Simulation summary

crystal	symmetry	functional	result	experiment
LiGdNiSn	F-43m	r²SCAN	calculated E_gap 0.52 eV	-
B2 TiCo	Pm-3m	r²SCAN	Curie temp. 605 K; mean-field critical temperature 758 K; paramagnetic Curie temperature θ_p 758 K; bandwidth of spin-wave excitations 685 meV	Curie-Weiss temperature -440 K
CaGe2VO6	C2/c	r2SCAN+U	electron density-of-states effective mass 0.47 m0; effective conduction band density of states (300 K) 8.1e+18 cm^-3; E(next same-spin CB) − E(lowest CB) 1.58 eV; valence band DOS mass 26 m0; effective density of states in the valence band at 300 K 3.3e+21 cm^-3; VB1–VB2 splitting in the spin channel of the VBM 0.01 eV	-
TiFeSb	F-43m	r²SCAN	volume magnetization μ_0M 0.21 T; spin polarization of the density of states at the Fermi level -84 %	-
C10H10Na2O8S2	P2_1/c	HSE	calculated smallest direct gap 3.75 eV; calculated electronic band gap E_g with SOC included 3.75 eV	-
Sc3Mg7	C2/m	r²SCAN	avg. Bader charge (Sc) 0.83 e; avg. Bader charge (Mg) -0.36 e	-
Ag2HgNpO6	P-1	r²SCAN	number of electrons in occupied 4d states per Ag atom 9.6; Ag 4d-band center vs. VBM (occupied states) -2.71 eV; number of electrons in occupied 5d states per Hg atom 9.6; Hg 5d-band center vs. VBM (occupied states) -6.34 eV; number of electrons in occupied 6d states per Np atom 1.8; Np 6d-band center vs. VBM (occupied states) -4.38 eV	-
TlSn5Br12	C2/m	r2SCAN+rVV10	partial DOS of Tl 6s states at E_F per eV and Tl atom 0.012; partial DOS of Tl 6p states at E_F per eV and Tl atom 0.010; partial DOS of Sn 5s states at E_F per eV and Sn atom 0.34; partial DOS of Sn 5p states at E_F per eV and Sn atom 0.005; partial DOS of Br 4p states at E_F per eV and Br atom 0.30	-
YInSn2	P4/mmm	r²SCAN	mean Y Bader volume 17.2 Å³; mean In Bader volume 26.0 Å³; mean Sn Bader volume 29.4 Å³	-
BaNi(SeO3)2	Pnma	r2SCAN+U	distance between the nearest selenium and oxygen atoms 1.68 Å; distance between the nearest nickel and oxygen atoms 2.07 Å; distance between the nearest barium and oxygen atoms 2.79 Å	-
Ag2PdCr2O6	C2/m	r2SCAN+U	distance between the nearest chromium and oxygen atoms 1.96 Å; distance between the nearest palladium and oxygen atoms 2.01 Å; distance between the nearest silver and oxygen atoms 2.09 Å	-
La2PdCuZn4	Amm2	r²SCAN	mean La Bader volume 22.3 Å³; mean Pd Bader volume 21.4 Å³; mean Cu Bader volume 17.2 Å³; mean Zn Bader volume 18.1 Å³	-
Sc3WRu4	R-3m	r²SCAN	modulus of rigidity (G) 97.0 GPa; elastic modulus (E) 249 GPa; Poisson's ratio ν 0.28; ρ 9.47 g cm⁻³; modulus of hydrostatic compression 192 GPa; A_U 0.24	-
RbK2GdV2O8	P-3m1	r²SCAN	EFG V_zz (Rb) -3.18 ×10²¹ V/m²; η_Q(Rb) 0.00; Rb quadrupolar coupling magnitude 10.3 MHz; highest Rb NQR frequency 5.13 MHz; EFG V_zz (K) -0.69 ×10²¹ V/m²; η_Q(K) 0.00	-
SnS2O6F2	P2_1/c	r2SCAN+rVV10	number of electrons in occupied 5s states per Sn atom 1.8; Sn 5s-band center vs. VBM (occupied states) -2.94 eV; number of electrons in occupied 5p states per Sn atom 0.9; Sn 5p-band center vs. VBM (occupied states) -4.94 eV; number of electrons in occupied 3p states per S atom 1.3; S 3p-band center vs. VBM (occupied states) -7.05 eV	-
ScHf3Pd4	Pm	r²SCAN	spectral width of the hyperbolic regime 0.00 eV; average interband contribution to Im(ε) in the 800–2500 nm range 39	-